DFT results

amorphous SiO2 surface bearing 4.1 OH groups per nm², reaction O-[C3H9Si]* + Ru(acac)3 → O-Ru(acac)2* + [C3H9Si]acac (Ru(acac)3 = tris(acetylacetonato)ruthenium) at a full inhibitor layer of (dimethylamino)trimethylsilane (bound by SiMe3(NMe2) + H* → SiC3H9* + C2H7N; 2.8 per nm²), less one molecule per cell,, 1.45 nm² cell / r2SCAN+rVV10 (remark: not checked against measurements; a higher saddle may lie on the way; crowded by its periodic images; one patch of a glass that a learned potential made; the slab has a lower form) / activation barrier relative to the adsorbed state: 3.40 eV